Simulation summary

[GGA-PBEsol] Eu2 Ge1 Si1 Zn2 [#187]: degree of spin polarisation around EF = 93.87 %, largest local magnetic moment (spin contribution) = 6.517 μB